Compound  System  Method  Remark  Result
methylated a-SiO2 representing SiOCH, with surface densities of 2.8 nm⁻² for Si-CH3 and 1.4 nm⁻² for OH  reaction OH* + HCOOH → O2CH* + H2O, 1.45 nm² cell, gas at 10 Pa  transition-state theory on HSE06-D3(BJ)//r2SCAN+rVV10  r2SCAN+rVV10 missed its lab check on sticking probabilities; one patch of a glass that a learned potential made; the saddle covers only part of the step; the slab may have a lower form  Arrhenius activation energy for reaction from the adsorbed state (250 °C) 0.95 eV; common logarithm of the forward reaction rate coefficient (per second, from the adsorbed state) at 250 °C 2.2; log kb (base 10, backward reaction, s⁻¹) at 250 °C 6.2; log10 γ (γ = reaction probability per collision) at 250 °C -8.0
bare W(110) surface  reaction AlMe2(OiPr) → AlC4H10O* + CH3* (AlMe2(OiPr) = isopropoxodimethylaluminium) at a full inhibitor layer of butanethiol (bound by BuSH → C4H9* + S* + ½ H2; 2.7 per nm²), less one molecule per cell,, 1.48 nm² cell, gas at 10 Pa  transition-state theory on r2SCAN+rVV10  not checked against measurements; with estimated vibrations  Arrhenius activation energy for reaction from the adsorbed state (250 °C) 0.32 eV; log10(A / s⁻¹) for the reaction from the adsorbed state at 250 °C 13.1; common logarithm of the forward reaction rate coefficient (per second, from the adsorbed state) at 250 °C 10.0; log kb (base 10, backward reaction, s⁻¹) at 250 °C 9.8; log₁₀ of the forward reaction rate per surface site (s⁻¹) at 250 °C, back reaction ignored 4.3
amorphous Si3N4, surface groups: 4.3 NH2/nm² + 4.3 NH/nm²  reaction N-H* + Hf(MeCp)2Me(OMe) → N-Hf(MeCp)2(OMe)* + CH4 (Hf(MeCp)2Me(OMe) = methoxo(methyl)bis(methylcyclopentadienyl)hafnium) at a full inhibitor layer of acetic acid (bound by AcOH + NH2* → C2H3O2* + NH3; 4.3 per nm²), less one molecule per cell,, 1.16 nm² cell, gas at 10 Pa  transition-state theory on r2SCAN+rVV10  not checked against measurements; a spectator ligand has slipped on or left its metal; its edge-sharing tetrahedra may be unusually reactive; one patch of a glass that a learned potential made; the slab has a lower form; with estimated vibrations  Arrhenius activation energy for reaction from the adsorbed state (250 °C) 2.02 eV; log10(A / s⁻¹) for the reaction from the adsorbed state at 250 °C 10.2; common logarithm of the forward reaction rate coefficient (per second, from the adsorbed state) at 250 °C -9.2; log kb (base 10, backward reaction, s⁻¹) at 250 °C -6.5; log10 γ (γ = reaction probability per collision) at 250 °C -18.8
bare amorphous HfO2  reaction aniline → NHPh* + H* (by N-H scission), 1.19 nm² cell, gas at 10 Pa  transition-state theory on HSE06-D3(BJ)//r2SCAN+rVV10  r2SCAN+rVV10 missed its lab check on sticking probabilities; one patch of a glass that a learned potential made  Arrhenius activation energy for reaction from the adsorbed state (250 °C) 0.52 eV; common logarithm of the forward reaction rate coefficient (per second, from the adsorbed state) at 250 °C 8.1; log kb (base 10, backward reaction, s⁻¹) at 250 °C 8.4; log₁₀ of the forward reaction rate per surface site (s⁻¹) at 250 °C, back reaction ignored 4.4